DFT results

We ran MACE-MPA-0 (machine-learned potential) on Ta3Ni [Pm-3n, #223] and found that its isotropic shear modulus μ (Hill approximation) is 84.74 GPa, its Hill-averaged Young's modulus is 218.5 GPa, its C11 is 327.3 GPa, its C12 is 95.34 GPa, its C44 is 68.56 GPa and its VRH Poisson's ratio is 0.289. We ran MACE-MPA-0 (machine-learned potential) on Yb4As2O [I4/mmm, #139] and found that its E_f is -1.89 eV/atom.